TlInClBr in P4mm, +2% uniaxial strain along [001], other dimensions held | PBE0 | calculated band gap: 3.2 eV
monoclinic GaAl<sub>4</sub>As<sub>5</sub> in Cm | HSE06@PBE | calculated band gap: 2.1 eV
trigonal CdZn<sub>5</sub>Te<sub>6</sub> in P3m1 | DFT-LDA | bulk modulus: 53 GPa
monoclinic Zr<sub>2</sub>Ti<sub>2</sub>Ge<sub>3</sub>Si<sub>5</sub> in C2 | RPBE | density of states within about 0.4 eV of the Fermi level: 0.357 states/eV per atom
monoclinic SnGeSSe in Pm | rev-vdW-DF2 | mean electron mass: 0.31 m_e
orthorhombic Ti<sub>3</sub>CN<sub>2</sub> in Immm, -2.4% biaxial strain in the (001) plane, other dimensions held | GGA-PBE | mean distance to the nearest neighbour: 2.083 Å | shortest distance from Ti to its first shell of neighbours: 2.083 Å | longest distance from Ti to its first shell of neighbours: 2.133 Å
orthorhombic Co<sub>3</sub>Ag in Pmmm, +1.5% biaxial strain in the (001) plane | GGA-PBE | net moment: 1.3 μB/atom
ferroelectric LiNbO<sub>3</sub> in R3c, -3% biaxial strain in the (0001) plane | PET-MAD-S 1.6 (machine-learned potential) | lowest optical phonon at the zone centre (negative if imaginary): 168.8 cm⁻¹
hexagonal TiSiC<sub>2</sub> in P6<sub>3</sub>mc | r²SCAN | calculated band gap: 1.5 eV
GeS, sheet, +0.5% biaxial strain in its plane | r²SCAN | electron affinity: 3.3 eV
tetragonal Ge<sub>2</sub>SnTiO<sub>6</sub> in P4/mmm | AM05+U | mean electron mass: 0.29 m_e
LiAg2H6 in P321 | GGA-PBEsol | volume: 9 Å³/atom